## amorphous SiO2 with 4.1 OH per nm², reaction O-H* + HfCl4 → O-HfCl3* + HCl at a full inhibitor layer of pivalic acid (bound by tBuCOOH + OH* → C5H9O2* + H2O; 2.8 per nm²), less one molecule per cell,, 1.45 nm² cell, gas at 10 Pa
transition-state theory on r2SCAN+rVV10 results
remark: not checked against measurements; one patch of a glass that a learned potential made; the slab has a lower form; with estimated vibrations
log10 of the rate constant of desorption of the gaseous product in s⁻¹ (250 °C): 11.9
log10 of the reaction probability per collision (250 °C): 0.0